1. SnYMg14 [P-6m2], neutral vacancy on the magnesium sublattice (next to 10 Mg and 2 Sn), pure-element reservoirs, 32-atom supercell: rMS-RPBEl (remark: doubtful: it includes the strain energy of another functional's geometry) formation energy 0.83 eV
2. Al2Pt4ScY [P-6m2], neutral vacancy on the aluminum sublattice, 32-site supercell: r2SCAN meta-GGA mean outward shift of the defect site's first shell of neighbours 0.004 Å, largest shift of a host atom 0.100 Å
3. VNa2KO4(100) surface [I-42m], t_film = 14.3 Å: HSE03 theoretical smallest direct gap 4.750 eV
4. AuSr2N(11-20) surface [R3m], t_film = 5.7 Å: r2SCAN meta-GGA mean distance to the nearest neighbour 2.541 Å, distance between the film's outermost nuclei 3.919 Å, shortest distance between two atoms 2.321 Å